## MgPt2Ga [I4/mmm]
r2SCAN results
phonon contribution to the basal-plane electrical resistivity at 300 K: 8.252 micro-ohm cm
300 K lattice-scattering resistivity along c: 3.462 micro-ohm cm
EPC constant λ: 0.246
electronic mean free path ℓ at 300 K: 25.84 nm

## MnFeAuAl3 [I4/mmm]
PBEsol+DMFT results
largest paramagnetic-state d-shell local moment at long times: 1.621 μ_B
largest instantaneous d-shell moment m_inst: 2.347 μ_B
QP mass enhancement: 2.411

## TiNbMoCu [F-43m], +1% biaxial strain in (001), no Poisson relaxation
PBEsol results
lowest zone-centre optic mode frequency (negative when imaginary): 164.9 cm⁻¹

## Ga3AlBAs5 [R3m]
GFN1-xTB (tight binding) results
G_Hill: 30.92 GPa
aggregate Young's modulus Y (VRH): 80.98 GPa
C11: 113.4 GPa
C12: 54.92 GPa
C13: 40.55 GPa
C33: 140.0 GPa

## W2B3 [Imm2]
LDA results
electronic density of states near the Fermi level (within about 0.2 eV): 0.267 states/eV per atom

## CsYTl2I6 [R3]
LDA results
remark: doubtful: it includes the strain energy of another functional's geometry
E_f: -1.35 eV/atom

## NaPdPS4 [I4/mcm]
PBEsol results
relative permittivity ε_r (electronic contribution, averaged over directions): 5.864
direction-averaged n(0): 2.421

## Si3Ge4 [R-3m]
PET-OMAD-S (machine-learned potential) results
E_f: 0.01 eV/atom

## BAl3P3As [Pmm2]
HSE06 results
remark: doubtful: it includes the strain energy of another functional's geometry
E_f: -0.43 eV/atom

## Al6P5As [P3m1]
r2SCAN results
hole effective mass m_h* harmonically averaged over directions: 0.411 mₑ

## Ga5Sb3Te3 [Pmm2]
sX-LDA results
calculated energy band gap: 0.36 eV

## YSc2InN4 [Pmm2]
SCAN0 results
calculated min. direct gap: 2.845 eV